Simulation summary

Ni8V6Be15 in Fm-3m; PBE; formation energy: -0.32 eV/atom